First-principles data

With ωB97M-V//ωB97X-D3(BJ), we obtain for gaseous Zr(CF3)(OMe)3 (name: trimethoxo(trifluoromethyl)zirconium) an energy of the optimised, rearranged cation relative to the vertically ionised molecule of -1.27 eV. With HSE06 hybrid DFT, we obtain for the complex formed by Ga-site Ge and an O self-interstitial (Ge$_\text{Ga}$–O$_\text{i}$) in beta-gallium(III) oxide (charge-state-specific ground-state geometry) (remark: its two charges lie on unlike sites or axes; not checked against measurements) an ε(+1/-1) − E$_v$ of 2.68 eV, a pressure coefficient of the (+1/-1) charge transition level with respect to the valence band edge of 12 meV/GPa and a pressure derivative of the (+1/-1) level depth below the conduction-band minimum of 34 meV/GPa. With LAK on r2SCAN geometries, we obtain for an O atom (bonded to 2 In and 1 Zn; 2.72 Å from the defect) at interstitial H (charge -1; as H on metal; nearest metals Zn at 1.7 Å, Ga at 1.9 Å, In at 3.0 Å, In at 3.3 Å and Zn at 3.4 Å) in amorphous InGaZnO4 (remark: such values missed their lab check; a learned potential made the glass; usually not the lowest form at this charge) a ¹⁷O quadrupole coupling constant (C_Q) of 4.24 MHz. With r2SCAN+rVV10, we obtain for O$_2$ substituting for N in freestanding monolayer h-BN (remark: a lower bound, as the guest's own compounds aren't counted; not checked against measurements) a formation energy of the neutral defect under B-rich conditions, with μ_O referenced to O$_2$ gas of -4.14 eV and a formation energy of the neutral defect under N-rich conditions, with μ_O referenced to O$_2$ gas of -1.45 eV.